Simulation summary

Q: What does HSE give for Ba_Hf in zircon-type HfSiO4 (remark: this charge state isn't settled)?
A: The nearest-neighbor Ba-O distance (charge state +2) is 2.39 Å, the off-center displacement of Ba (charge state +2) is 0.45 Å, the nearest-neighbor Ba-O distance (charge state 0) is 2.32 Å, the off-center displacement of Ba (charge state 0) is 0.01 Å, the nearest-neighbor Ba-O distance (charge state -1) is 2.33 Å and the off-center displacement of Ba (charge state -1) is 0.02 Å.

Task: estimate the DD-RSH-CAM result for Ba on La's site in hexagonal La2O3 (P-3m1) (remark: this charge state isn't settled).
Answer: nearest-neighbor Ba-O distance (charge state +3) 2.45 Å and off-center displacement of Ba (charge state +3) 0.26 Å